Simulation summary

At the DFT (PBEsol) level, an InGaSSe(110) slab [No. 31] (11.8 Å film) (remark: doubtful: the cells may differ in a second way, such as a distortion that only some of them made, so their differences needn't come from the stated change) shows an electron affinity of 3.9 eV. At the HSE06 hybrid DFT level, the (11-20) surface of HfTi2C2 [R-3m] (7.9 Å film) (remark: doubtful: it includes the strain energy of another functional's geometry) shows a surface energy of 2.9 J/m².